r2SCAN gives Sc2ZrS in R3m a real part ε_1 of the complex permittivity for 633 nm light of -0.33 and an optical dielectric constant (imaginary part, 633 nm) of 17.

r²SCAN+rVV10 gives BaSn2Sb2 in I4/mmm a real part ε_1 of the complex permittivity for 633 nm light of 5.9 and an optical dielectric constant (imaginary part, 633 nm) of 20.